* Ge3Si in P3m1, (0001) biaxial strain, ε = -1%: r²SCAN volume 21.6 Å³/atom
* Al3InSbAs3 in P3m1, +3% (10-10) biaxial strain, out-of-plane dimension fixed: r²SCAN computed minimum direct band gap 0.474 eV
* AlCo2Si in Fm-3m, (110) biaxial strain, ε = +0.8%: DFT-LDA density of states within about 0.2 eV of the Fermi energy 0.593 states/eV per atom, Fermi velocity averaged over the Fermi surface 3.438 10⁵ m/s, spin polarization near the Fermi level 2.11 %, largest local spin magnetic moment μ_spin 0.463 Bohr magnetons, total energy per atom referenced to zero strain 1.707 meV atom⁻¹, average in-plane stress (tensile positive) 3.265 GPa
* gamma titanium aluminide, shear strain of +1.2% between the [001] and [110] directions: r²SCAN average nearest-neighbor distance 2.815 Å, shortest center-to-vertex distance in the Ti coordination polyhedron 2.815 Å, largest Ti–ligand distance in the first coordination shell 2.858 Å
* beta-ZrBaP2O8: r²SCAN volume 15.1 Å³/atom
* In2CsRbSe4 in P-6m2: PET-OMAD-S (machine-learned potential) polycrystalline shear modulus in the Voigt-Reuss-Hill approximation 17.59 GPa, polycrystalline Young's modulus (Hill) 45.76 GPa, elastic stiffness c11 59.31 GPa, elastic stiffness c12 30.76 GPa, elastic stiffness c13 23.34 GPa, elastic stiffness c33 71.76 GPa
* Ba4PBiO in I4mm: GGA-PBEsol ΔEf -1.50 eV atom⁻¹
* AlTi5C2 in P-6m2, in the Zr5AlC2 lattice: SCAN density of states within about 0.2 eV of the Fermi energy 0.800 states/eV per atom
* PtCoSi4 in P4/mmm: WC (remark: doubtful) density of states within about 0.4 eV of the Fermi energy 0.253 states/eV per atom
* In3AuSc4 in P4/mmm: GGA-PBEsol lowest optical phonon frequency at Γ (imaginary shown as negative) 58.35 cm^-1, phonon-limited in-plane resistivity ρab at 300 K 40.42 uOhm cm, 300 K lattice-scattering resistivity along c 41.89 uOhm cm, electron-phonon mass enhancement parameter λ 0.304, electron mean free path at 300 K 4.356 nm
* GaNiCaSr in R3m: r²SCAN ΔEf -0.31 eV atom⁻¹
* Al3Ga2PAs4 in R3m: GGA-PBEsol (remark: doubtful) average electron effective mass 0.34 m0